[r2SCAN] 6-MnP4 (space group P-1), (001) surface, ending in P over P and Mn: shift of the outer P atoms toward the vacuum, relative to the slab midplane = -0.06 angstrom
[r2SCAN+rVV10 with HSE06 band edges] Ra2 Se3 Sr1 (space group P-3m1), F incorporated on the Se sublattice (F_{Se}), Wyckoff 2d, x = 1/3, y = 2/3, z = 0.85: (+1/0) thermodynamic transition level above the valence band edge = 2.92 eV, donor ionization energy (+1/0) = 0.04 eV
[PBE0] Ga1 In1 O4 Zn1 (space group P2/m), pair made of a Zn-on-Ga antisite defect and an In-site vacancy (Zn_{Ga}–V_{In}), ordered alloy (remark: Zn_Ga–v_In(0) can rearrange into a lower defect; the host may rearrange around Zn_Ga–v_In(0); the host may rearrange around Zn_Ga–v_In(-1); Zn_Ga–v_In can rearrange into a lower defect): acceptor ionization energy (0/−1) = 1.39 eV
[PBE0] monoclinic ZrO2 (space group P21/c), Ge on Zr's site next to a vacancy of O: binding energy of the complex (Ge_{Zr}^{×} + V_{O}^{••} -> (Ge_{Zr}-V_{O})^{••}, positive = bound) = 0.82 eV, binding energy of the complex (Ge_{Zr}′′ + V_{O}^{••} -> (Ge_{Zr}-V_{O})^{×}, positive = bound) = 2.13 eV, binding energy of the complex (Ge_{Zr}′′ + V_{O}^{•} -> (Ge_{Zr}-V_{O})′, positive = bound) = 1.61 eV, binding energy of the complex (Ge_{Zr}′′ + V_{O}^{×} -> (Ge_{Zr}-V_{O})′′, positive = bound) = 1.05 eV
[HSE06] KSi2P3 (space group C2/c), K vacancy, site 8f at 0.08 0.19 0.07 (remark: further charges may be stable): acceptor ionization energy (0/−1) = 0.30 eV, (0/−1) thermodynamic transition level below the conduction band edge = 1.38 eV
[r2SCAN] Nb4GaC2P (space group P-6m2), Ga and Nb on each other's sites, charge: 0: site-exchange energy for two neighboring atoms = 4.32 eV
[r2SCAN] CuAu-ordered GaAlAs2: average volume per atom = 22.8 Å3/atom
[HSE06] BaSi2O5 (space group Pnma), K on Ba's site (remark: further charges may be stable): acceptor ionization energy (0/−1) = 0.79 eV, (0/−1) thermodynamic transition level below the conduction band edge = 5.81 eV